## bare (10-10) surface of AlN, ordered monolayer of the carboxylic acid C3H6O2 (R-COOH → RCOO* + H*, R = ethyl, H* on a surface anion), Γ = 4.32 molecules nm⁻², 2/cell
rev-vdW-DF2 results
⟨N_bonds⟩ (molecule–surface): 1.5 per molecule
avg. bond length, adsorbate O to substrate Al: 1.84 Å